Calculated properties

ordered Mg₀.₅Zn₀.₅O in P3m1, no. 156, Ag_Zn, sublattice concentration 1/9 by DFT-LDA => net spin moment of the cell 1 μB, largest spin moment on one atom 0.264 μB
Ga2 In1 P2 Sb1 in P3m1, no. 156 by WC (remark: doubtful) => density of states within about 0.4 eV of the Fermi level 0.147 states/eV per atom